Computed values

formula & space group & case & functional & remark & result \\
\hline
tetragonal SrAlGaGe2 & I-4m2, no. 119 & - & GGA-PBEsol & without LO-TO splitting & highest optical phonon frequency at Γ 263 cm-1 \\
B2NP & P-4m2 & +1% biaxial strain in the (001) plane & HSE06 & - & calculated E_gap 1.5 eV \\